Simulation summary

[HSE06] inverse Heusler Mn2RuSn: net magnetic moment μ = 2.04 μ_B/atom
[HSE06+D3(BJ)] ZrPb2S5Se (No. 156): bulk modulus = 42 GPa
[r2SCAN] potassium diiodoaurate (No. 12): average electron effective mass = 0.36 m_e
[LDA] NaTlI2 (No. 160): calculated electronic band gap = 2.16 eV